Simulation summary

Task: estimate the PBEsol result for ordered Mo$_{0.5}$W$_{0.5}$CrNi in Imm2 (1/1 superlattice).
Answer: density of states N(E) averaged over approximately E$_F$ ± 0.4 eV 1.127 states/eV per atom

Task: estimate the r²SCAN result for RuPtCoNi$_2$Al$_3$ in R3m (1/1 superlattice).
Answer: magnetic moment 0.29 μB/atom

Task: estimate the PBEsol result for TiCuAu in P6/mmm (2 + 2 superlattice).
Answer: density of states N(E) averaged over approximately E$_F$ ± 0.4 eV 0.731 states/eV per atom

Task: estimate the r2SCAN+rVV10 result for TaMoVCrC$_2$ in Pm (2/2 superlattice).
Answer: E$_{form}$ -0.33 eV per atom